DFT results

At the r²SCAN+rVV10 level, TlHgIrCl6 (P312) shows a mean Bader charge (Tl) of 0.79 e, a mean Bader charge (Hg) of 0.90 e, a mean Bader charge (Ir) of 1.09 e and a mean Bader charge (Cl) of -0.46 e.
According to DFT-r2SCAN, Co1 La1 Ta1 (P4/nmm, #129) has a mean Bader charge (La) of 0.99 e, a mean Bader charge (Ta) of 0.70 e and a mean Bader charge (Co) of -1.70 e.